DFT results

| crystal | space group | case | functional | remark | result |
|---|---|---|---|---|---|
| CrB-type YSi | - | (010) facet | r²SCAN | on (010), next to Si and Y | r2SCAN activation energy for dissociation of adsorbed H$_2$ 0.41 eV; activation barrier E$_a$ for dissociative adsorption of H$_2$(g) calculated with the r2SCAN functional 0.24 eV; r2SCAN energy of H$_2$ fragments coadsorbed on neighboring sites -0.30 eV; transition-state energy E$_{TS}$ for dissociative adsorption of H$_2$ (r²SCAN) 0.24 eV |
| Ba$_2$Pt | Pnma | (102) facet | r²SCAN | - | surface energy γ 0.36 J/m^2 |